We ran r2SCAN+rVV10 on amorphous 53Ta₂O₅·47Nb₂O₅ (remark: a learned potential made the glass; the cells have voids) and found that its phonon heat capacity Cv(500 K) in the harmonic approximation is 0.427 J/(g K) and its phonon heat capacity Cv(600 K) in the harmonic approximation is 0.443 J/(g K).
When amorphous Si56B44 oxynitride with 22% N is calculated with r2SCAN+rVV10 (remark: a learned potential made the glass), the phonon heat capacity Cv(500 K) in the harmonic approximation is 1.06 J/(g K) and the phonon heat capacity Cv(600 K) in the harmonic approximation is 1.14 J/(g K).
When amorphous Al₂₅Y₁₅O₆₀ is calculated with r2SCAN+rVV10 (remark: a learned potential made the glass), the phonon heat capacity Cv(100 K) in the harmonic approximation is 0.209 J/(g K), the phonon heat capacity Cv(150 K) in the harmonic approximation is 0.337 J/(g K), the phonon heat capacity Cv(200 K) in the harmonic approximation is 0.443 J/(g K), the phonon heat capacity Cv(250 K) in the harmonic approximation is 0.526 J/(g K), the phonon heat capacity Cv(300 K) in the harmonic approximation is 0.589 J/(g K) and the phonon heat capacity Cv(400 K) in the harmonic approximation is 0.674 J/(g K).
We ran r2SCAN+rVV10 on amorphous Si₄₃N₃₁H₂₆ (at.%, 1.986 g/cc) (remark: a learned potential made the glass) and found that its phonon heat capacity Cv(100 K) in the harmonic approximation is 0.255 J/(g K), its phonon heat capacity Cv(150 K) in the harmonic approximation is 0.425 J/(g K), its phonon heat capacity Cv(200 K) in the harmonic approximation is 0.577 J/(g K), its phonon heat capacity Cv(250 K) in the harmonic approximation is 0.710 J/(g K), its phonon heat capacity Cv(300 K) in the harmonic approximation is 0.821 J/(g K) and its phonon heat capacity Cv(400 K) in the harmonic approximation is 0.987 J/(g K).
When amorphous Al₀.₇₁La₀.₁₅Ba₀.₁₄O₀.₈₃₈N₀.₃₉₄ is calculated with r2SCAN+rVV10 (remark: a learned potential made the glass), the phonon heat capacity Cv(100 K) in the harmonic approximation is 0.190 J/(g K), the phonon heat capacity Cv(150 K) in the harmonic approximation is 0.292 J/(g K), the phonon heat capacity Cv(200 K) in the harmonic approximation is 0.377 J/(g K), the phonon heat capacity Cv(250 K) in the harmonic approximation is 0.445 J/(g K), the phonon heat capacity Cv(300 K) in the harmonic approximation is 0.498 J/(g K) and the phonon heat capacity Cv(400 K) in the harmonic approximation is 0.569 J/(g K).
When amorphous Si₉C₆₃N₆H₂₂ (at.%, 2.760 g/cc) is calculated with r2SCAN+rVV10 (remark: a learned potential made the glass; the glass is under strong stress), the phonon heat capacity Cv(500 K) in the harmonic approximation is 1.27 J/(g K) and the phonon heat capacity Cv(600 K) in the harmonic approximation is 1.44 J/(g K).
We ran r2SCAN+rVV10 on amorphous 32.9BaO-13.3Bi₂O₃-53.8SiO₂ (mol%) (remark: a learned potential made the glass) and found that its phonon heat capacity Cv(500 K) in the harmonic approximation is 0.433 J/(g K) and its phonon heat capacity Cv(600 K) in the harmonic approximation is 0.451 J/(g K).
We ran r2SCAN+rVV10 on amorphous SiO₁.₄₅₅N₀.₃₆₄ (remark: a learned potential made the glass) and found that its phonon heat capacity Cv(100 K) in the harmonic approximation is 0.230 J/(g K), its phonon heat capacity Cv(150 K) in the harmonic approximation is 0.382 J/(g K), its phonon heat capacity Cv(200 K) in the harmonic approximation is 0.513 J/(g K), its phonon heat capacity Cv(250 K) in the harmonic approximation is 0.626 J/(g K), its phonon heat capacity Cv(300 K) in the harmonic approximation is 0.721 J/(g K) and its phonon heat capacity Cv(400 K) in the harmonic approximation is 0.868 J/(g K).
We ran r2SCAN+rVV10 on amorphous Si₂₇B₃₆H₃₇ (at.%, 2.069 g/cc) (remark: a learned potential made the glass) and found that its phonon heat capacity Cv(100 K) in the harmonic approximation is 0.290 J/(g K), its phonon heat capacity Cv(150 K) in the harmonic approximation is 0.476 J/(g K), its phonon heat capacity Cv(200 K) in the harmonic approximation is 0.665 J/(g K), its phonon heat capacity Cv(250 K) in the harmonic approximation is 0.845 J/(g K), its phonon heat capacity Cv(300 K) in the harmonic approximation is 1.00 J/(g K) and its phonon heat capacity Cv(400 K) in the harmonic approximation is 1.25 J/(g K).
When amorphous Al₀.₅₄Hf₀.₄₆O₀.₇₉₄N₀.₆₂₄ is calculated with r2SCAN+rVV10 (remark: a learned potential made the glass), the phonon heat capacity Cv(100 K) in the harmonic approximation is 0.128 J/(g K), the phonon heat capacity Cv(150 K) in the harmonic approximation is 0.202 J/(g K), the phonon heat capacity Cv(200 K) in the harmonic approximation is 0.265 J/(g K), the phonon heat capacity Cv(250 K) in the harmonic approximation is 0.316 J/(g K), the phonon heat capacity Cv(300 K) in the harmonic approximation is 0.356 J/(g K) and the phonon heat capacity Cv(400 K) in the harmonic approximation is 0.409 J/(g K).
We ran r2SCAN+rVV10 on amorphous Ge30Se61Te9 (remark: a learned potential made the glass) and found that its phonon heat capacity Cv(500 K) in the harmonic approximation is 0.300 J/(g K) and its phonon heat capacity Cv(600 K) in the harmonic approximation is 0.302 J/(g K).
We ran r2SCAN+rVV10 on amorphous 44.9Al₂O₃·31.5SiO₂·12.6B₂O₃·11SrO (remark: a learned potential made the glass) and found that its phonon heat capacity Cv(100 K) in the harmonic approximation is 0.250 J/(g K), its phonon heat capacity Cv(150 K) in the harmonic approximation is 0.402 J/(g K), its phonon heat capacity Cv(200 K) in the harmonic approximation is 0.535 J/(g K), its phonon heat capacity Cv(250 K) in the harmonic approximation is 0.645 J/(g K), its phonon heat capacity Cv(300 K) in the harmonic approximation is 0.736 J/(g K) and its phonon heat capacity Cv(400 K) in the harmonic approximation is 0.868 J/(g K).
When melt-quenched amorphous Zn-Sn-O (cation ratio Zn:Sn = 52:48) is calculated with r2SCAN+rVV10 (remark: a learned potential made the glass), the phonon heat capacity Cv(100 K) in the harmonic approximation is 0.187 J/(g K), the phonon heat capacity Cv(150 K) in the harmonic approximation is 0.272 J/(g K), the phonon heat capacity Cv(200 K) in the harmonic approximation is 0.337 J/(g K), the phonon heat capacity Cv(250 K) in the harmonic approximation is 0.385 J/(g K), the phonon heat capacity Cv(300 K) in the harmonic approximation is 0.419 J/(g K) and the phonon heat capacity Cv(400 K) in the harmonic approximation is 0.463 J/(g K).
When amorphous Si₀.₆₂Ca₀.₂₆B₀.₁₂O₀.₈₂₃N₀.₅₇₂ is calculated with r2SCAN+rVV10 (remark: a learned potential made the glass), the phonon heat capacity Cv(100 K) in the harmonic approximation is 0.250 J/(g K), the phonon heat capacity Cv(150 K) in the harmonic approximation is 0.401 J/(g K), the phonon heat capacity Cv(200 K) in the harmonic approximation is 0.529 J/(g K), the phonon heat capacity Cv(250 K) in the harmonic approximation is 0.635 J/(g K), the phonon heat capacity Cv(300 K) in the harmonic approximation is 0.724 J/(g K) and the phonon heat capacity Cv(400 K) in the harmonic approximation is 0.856 J/(g K).
When amorphous Si70Na30 oxide is calculated with r2SCAN+rVV10 (remark: a learned potential made the glass), the phonon heat capacity Cv(100 K) in the harmonic approximation is 0.326 J/(g K), the phonon heat capacity Cv(150 K) in the harmonic approximation is 0.483 J/(g K), the phonon heat capacity Cv(200 K) in the harmonic approximation is 0.608 J/(g K), the phonon heat capacity Cv(250 K) in the harmonic approximation is 0.709 J/(g K), the phonon heat capacity Cv(300 K) in the harmonic approximation is 0.792 J/(g K) and the phonon heat capacity Cv(400 K) in the harmonic approximation is 0.918 J/(g K).
When amorphous Si59Al41 oxynitride with 47% N is calculated with r2SCAN+rVV10 (remark: a learned potential made the glass), the phonon heat capacity Cv(500 K) in the harmonic approximation is 0.980 J/(g K) and the phonon heat capacity Cv(600 K) in the harmonic approximation is 1.04 J/(g K).
We ran r2SCAN+rVV10 on amorphous Si₀.₉₃Mg₀.₀₇O₀.₉₆₅N₀.₆₄₃ (remark: a learned potential made the glass) and found that its phonon heat capacity Cv(500 K) in the harmonic approximation is 0.970 J/(g K) and its phonon heat capacity Cv(600 K) in the harmonic approximation is 1.04 J/(g K).
We ran r2SCAN+rVV10 on amorphous Sb12Ge7Se81 (remark: a learned potential made the glass) and found that its phonon heat capacity Cv(500 K) in the harmonic approximation is 0.293 J/(g K) and its phonon heat capacity Cv(600 K) in the harmonic approximation is 0.295 J/(g K).
When amorphous Si67La28Al5 oxynitride with 19% N is calculated with r2SCAN+rVV10 (remark: a learned potential made the glass), the phonon heat capacity Cv(500 K) in the harmonic approximation is 0.642 J/(g K) and the phonon heat capacity Cv(600 K) in the harmonic approximation is 0.678 J/(g K).
When amorphous Si₁₇C₄₉N₁₀H₂₄ (at.%, 1.893 g/cc) is calculated with r2SCAN+rVV10 (remark: a learned potential made the glass), the phonon heat capacity Cv(500 K) in the harmonic approximation is 1.28 J/(g K) and the phonon heat capacity Cv(600 K) in the harmonic approximation is 1.42 J/(g K).
When amorphous Fe₅₄Co₂₈Hf₁₈ is calculated with r²SCAN (remark: a learned potential made the glass), the phonon heat capacity Cv(500 K) in the harmonic approximation is 0.308 J/(g K) and the phonon heat capacity Cv(600 K) in the harmonic approximation is 0.311 J/(g K).
When amorphous Si₁₂As₁₇Sb₂₇Se₄₄ is calculated with r2SCAN+rVV10 (remark: a learned potential made the glass), the phonon heat capacity Cv(100 K) in the harmonic approximation is 0.203 J/(g K), the phonon heat capacity Cv(150 K) in the harmonic approximation is 0.240 J/(g K), the phonon heat capacity Cv(200 K) in the harmonic approximation is 0.260 J/(g K), the phonon heat capacity Cv(250 K) in the harmonic approximation is 0.272 J/(g K), the phonon heat capacity Cv(300 K) in the harmonic approximation is 0.279 J/(g K) and the phonon heat capacity Cv(400 K) in the harmonic approximation is 0.287 J/(g K).
We ran r2SCAN+rVV10 on amorphous Si₀.₉₅B₀.₀₅O₀.₆₂₅N₀.₉ (remark: a learned potential made the glass) and found that its phonon heat capacity Cv(100 K) in the harmonic approximation is 0.182 J/(g K), its phonon heat capacity Cv(150 K) in the harmonic approximation is 0.334 J/(g K), its phonon heat capacity Cv(200 K) in the harmonic approximation is 0.474 J/(g K), its phonon heat capacity Cv(250 K) in the harmonic approximation is 0.597 J/(g K), its phonon heat capacity Cv(300 K) in the harmonic approximation is 0.702 J/(g K) and its phonon heat capacity Cv(400 K) in the harmonic approximation is 0.862 J/(g K).
When amorphous Ga₁₄Ge₂₇Si₁₃Te₄₆ is calculated with r2SCAN+rVV10 (remark: a learned potential made the glass), the phonon heat capacity Cv(100 K) in the harmonic approximation is 0.188 J/(g K), the phonon heat capacity Cv(150 K) in the harmonic approximation is 0.223 J/(g K), the phonon heat capacity Cv(200 K) in the harmonic approximation is 0.241 J/(g K), the phonon heat capacity Cv(250 K) in the harmonic approximation is 0.251 J/(g K), the phonon heat capacity Cv(300 K) in the harmonic approximation is 0.257 J/(g K) and the phonon heat capacity Cv(400 K) in the harmonic approximation is 0.263 J/(g K).
We ran r2SCAN+rVV10 on amorphous Ge₃₅Te₄₆Se₁₉ (remark: a learned potential made the glass) and found that its phonon heat capacity Cv(100 K) in the harmonic approximation is 0.190 J/(g K), its phonon heat capacity Cv(150 K) in the harmonic approximation is 0.218 J/(g K), its phonon heat capacity Cv(200 K) in the harmonic approximation is 0.231 J/(g K), its phonon heat capacity Cv(250 K) in the harmonic approximation is 0.238 J/(g K), its phonon heat capacity Cv(300 K) in the harmonic approximation is 0.242 J/(g K) and its phonon heat capacity Cv(400 K) in the harmonic approximation is 0.246 J/(g K).
When amorphous Ge₄₂As₁₇Sb₁₀Te₃₁ is calculated with r2SCAN+rVV10 (remark: a learned potential made the glass), the phonon heat capacity Cv(500 K) in the harmonic approximation is 0.259 J/(g K) and the phonon heat capacity Cv(600 K) in the harmonic approximation is 0.260 J/(g K).
When amorphous Si (2.332 g/cc) is calculated with r2SCAN+rVV10 (remark: a learned potential made the glass), the phonon heat capacity Cv(100 K) in the harmonic approximation is 0.293 J/(g K), the phonon heat capacity Cv(150 K) in the harmonic approximation is 0.457 J/(g K), the phonon heat capacity Cv(200 K) in the harmonic approximation is 0.579 J/(g K), the phonon heat capacity Cv(250 K) in the harmonic approximation is 0.663 J/(g K), the phonon heat capacity Cv(300 K) in the harmonic approximation is 0.719 J/(g K) and the phonon heat capacity Cv(400 K) in the harmonic approximation is 0.784 J/(g K).
We ran r2SCAN+rVV10 on amorphous Ti57Si29Ta14 oxide (remark: a learned potential made the glass) and found that its phonon heat capacity Cv(100 K) in the harmonic approximation is 0.212 J/(g K), its phonon heat capacity Cv(150 K) in the harmonic approximation is 0.330 J/(g K), its phonon heat capacity Cv(200 K) in the harmonic approximation is 0.425 J/(g K), its phonon heat capacity Cv(250 K) in the harmonic approximation is 0.500 J/(g K), its phonon heat capacity Cv(300 K) in the harmonic approximation is 0.558 J/(g K) and its phonon heat capacity Cv(400 K) in the harmonic approximation is 0.639 J/(g K).
When amorphous 34BaO·8ZrO₂·58TeO₂ is calculated with r2SCAN+rVV10 (remark: a learned potential made the glass), the phonon heat capacity Cv(100 K) in the harmonic approximation is 0.194 J/(g K), the phonon heat capacity Cv(150 K) in the harmonic approximation is 0.252 J/(g K), the phonon heat capacity Cv(200 K) in the harmonic approximation is 0.294 J/(g K), the phonon heat capacity Cv(250 K) in the harmonic approximation is 0.324 J/(g K), the phonon heat capacity Cv(300 K) in the harmonic approximation is 0.347 J/(g K) and the phonon heat capacity Cv(400 K) in the harmonic approximation is 0.376 J/(g K).
We ran r2SCAN+rVV10 on amorphous 48.8Al₂O₃·27.2MgO·11.2P₂O₅·12.8SiO₂ (remark: a learned potential made the glass) and found that its phonon heat capacity Cv(500 K) in the harmonic approximation is 1.01 J/(g K) and its phonon heat capacity Cv(600 K) in the harmonic approximation is 1.06 J/(g K).
We ran r²SCAN on amorphous Co54Fe31Hf15 (remark: a learned potential made the glass; some cells are partly ordered) and found that its phonon heat capacity Cv(100 K) in the harmonic approximation is 0.192 J/(g K), its phonon heat capacity Cv(150 K) in the harmonic approximation is 0.252 J/(g K), its phonon heat capacity Cv(200 K) in the harmonic approximation is 0.281 J/(g K), its phonon heat capacity Cv(250 K) in the harmonic approximation is 0.296 J/(g K), its phonon heat capacity Cv(300 K) in the harmonic approximation is 0.306 J/(g K) and its phonon heat capacity Cv(400 K) in the harmonic approximation is 0.315 J/(g K).
When amorphous 93SiO₂·7TiO₂ is calculated with r2SCAN+rVV10 (remark: a learned potential made the glass; the cells have voids), the phonon heat capacity Cv(500 K) in the harmonic approximation is 0.954 J/(g K) and the phonon heat capacity Cv(600 K) in the harmonic approximation is 1.02 J/(g K).